Calculated properties

Formula	Symmetry	Method	Remark	me* [mₑ]
SrCaOTe	P63mc	DFT-r2SCAN	-	0.38
MgCaS₂	No. 63	DFT-PBEsol	-	0.56
Ga₇P₄As₃	No. 160	DFT-r2SCAN	doubtful	0.16
InZnAsS	No. 160	DFT-r2SCAN	-	0.09
Hg₃CdTe₂Se₂	No. 5	HISS	-	0.04
Rb2SBr4	I4/mmm	r2SCAN+SOC	-	0.72
SnBa₆S₈	No. 225	SCAN	-	0.42
Zn₇HgS₆Te₂	No. 156	EV93	-	0.21
Al₂In₄PAs₅	No. 156	DFT-HSE06	-	0.08
InB₃N₄	No. 215	DFT-PBEsol	-	0.93
Cs2KRhH6	Fm-3m	DFT-HSE06	-	0.76
CuBa₂LiSb₂	No. 187	MVS	-	0.38
Sn2GeSiO8	Cmmm	DFT (LDA)	-	0.25
TaZn₄PN₆	No. 8	mBJ	-	1.05
CsRbI₂O₆	No. 6	DFT-PBEsol	-	0.54
PbMg₂I₆	No. 12	DFT-HSE06	-	0.51
LiZrIrGe	F-43m	mTASK	-	0.44
LuRb₃Br₅Cl	No. 1	DFT-PBEsol	-	0.38
Ba₃OTe₂	No. 164	OFR2	-	0.42
LuHBr₂	No. 194	vdW-DF-C09	-	0.77
ordered ZnSe₀.₅Te₀.₅	No. 31	DFT-PBEsol	-	0.08
AuSr₂N	No. 166	DFT-PBEsol	doubtful	0.14
ZnBeCd₂S₂Se₂	No. 6	DFT-PBEsol	-	0.15
YNa₂CsCl₆	No. 146	DFT-r2SCAN	doubtful	4.73